First-principles data

| formula | symmetry | system | functional | result | measured |
|---|---|---|---|---|---|
| ilmenite-type MgSnO3 | R-3 | at 5 GPa | r²SCAN+D3(BJ)-ATM+SOC | mean atomic volume 10.9 A^3/atom | - |
| 3C-SiC | F-43m | biaxially strained by -2% in the (001) plane | DFT-PBE | calculated min. direct gap 4.525 eV | unstrained SiC (3C, F-43m): smallest direct gap = 6.0 eV (298 K) |
| Ti2VZrSi4 | Pmm2 | - | DFT-r2SCAN | D(E) averaged from about 0.2 eV below to about 0.2 eV above EF 0.496 states/eV per atom | - |
| CuMgPCl | Pmm2 | at 1.5 GPa | DFT (LDA) | calculated band-gap energy 0.00 eV | - |
| Al3P2As | P3m1 | - | r²SCAN+rVV10 | Debye temperature derived from elastic moduli 497.9 K | - |
| InSc2YN4 | P4mm | biaxially strained by -0.75% in the (001) plane | DFT-PBEsol | (001) out-of-plane strain 0.669 % | - |
| NiCoSi4 | R-3m | - | DFT-PBE | D(E) averaged from about 0.2 eV below to about 0.2 eV above EF 0.178 states/eV per atom | - |
| InTe | - | two-dimensional structure, fixed InSe cell | PBE0@PBE | ionization potential (IP) 5.73 eV | - |
| WTaS2Se2 | P3m1 | biaxially strained by -1.2% in the (0001) plane | r²SCAN+D3(BJ) | mean atomic volume 19.6 A^3/atom | - |
| SnCa2O4 | Pbam | under uniaxial strain of -0.5% in the [001] direction | rigid-ion Morse (force field) | softest optical mode frequency at q = 0 (negative if unstable) 93.68 cm^-1 | - |
| NbScY2 | Pmm2 | - | DFT-PBEsol | D(E) averaged from about 0.2 eV below to about 0.2 eV above EF 1.226 states/eV per atom; average vF 2.363 10⁵ m/s | - |
| Ru2BaSrO6 | Fm-3m | biaxially strained by -4.5% in the (001) plane, cell otherwise fixed | AM05 | D(E) averaged from about 0.2 eV below to about 0.2 eV above EF 0.829 states/eV per atom | - |
| Ni13Y3B2 | P6/mmm | - | DFT-PBE | D(E) averaged from about 0.4 eV below to about 0.4 eV above EF 0.772 states/eV per atom; spin polarization near EF -12.66 %; maximum local spin moment 0.224 μ_B | - |
| CdSnS2 | P4mm | at 2 GPa | rev-vdW-DF2 | mean atomic volume 22.4 A^3/atom | - |
| KMgSb | P4/nmm | -3% biaxial strain in the (001) plane | DFT (LDA) | calculated band-gap energy 1.38 eV | - |
| PdCu5 | C2/m | -0.8% biaxial strain in the (010) plane | DFT-PBE | mean atomic volume 12.6 A^3/atom | - |